First-principles data

[r2SCAN] cubic scandium zirconium nitride ScZr6N8 (Fm-3m): lattice-mismatch strain for the best symmetry-conserving match to a diamond(001) substrate = 21.6 %, minimum coincidence cell area on a diamond(001) substrate for lattice mismatch up to 2% = 82 Å², misfit strain for the best simple symmetry-preserving match to diamond(001) = 21.6 %, misfit strain for the best simple match to diamond(001) = 21.6 %
[r2SCAN] tetragonal intermetallic SrAu2Al2 (I4/mmm): lattice-mismatch strain for the best symmetry-conserving match to a diamond(001) substrate = 15.7 %, minimum coincidence cell area on a diamond(001) substrate for lattice mismatch up to 2% = 158 Å², misfit strain for the best simple symmetry-preserving match to diamond(001) = 15.7 %, misfit strain for the best simple match to diamond(001) = 15.7 %